Task: estimate the HSE06 result for near-interfacial Ga_i defect in an a-HfO$_{2}$/a-InGaZn$_{4}$O$_{7}$ stack (0.1 Å into the amorphous HfO2 from interface 2, bonded to 5 O at charge +3, bonded to 5 O at charge +1) (remark: one site in one model; a metastable level; this method missed its lab check; includes rebonding).
Answer: vertical defect level above the valence band edge of amorphous InGaZn$_{4}$O$_{7}$, charge state +1 to +2 1.56 eV, structural relaxation energy after vertical charging, q = +1 to q = +2 0.55 eV and total mass-weighted displacement, +2/+1 15.4 amu^½ Å